Calculated properties

Compound, System, Method, Remark, Result
O_i point defect near the interface of a-Al2O3 on a-In3GaZn2O8, "distance 2.3 Å into a-Al2O3 from interface 1, bonding: 2 O (q = +2), 1 Al + 1 In + 1 Zn (q = -2)", DFT (r2SCAN), one site in one model; the glass itself may hold the carrier; the defect moves or rebonds away from this site; its depth differs with its charge; the same calculation in HSE06 missed its lab check, transition level above valence band of amorphous In3GaZn2O8 (0/-2) 0.91 eV
O_i point defect near the interface of a-HfO2 on a-In3GaZn2O8, "depth of 5.4 Å in amorphous In3GaZn2O8 from interface 2, 2 O neighbor(s) in charge state +2, 2 In and 1 Zn neighbor(s) in charge state -2", HISS, one site in one model; its depth differs with its charge; the same calculation in HSE06 missed its lab check, transition level above valence band of amorphous In3GaZn2O8 (+2/0) 1.14 eV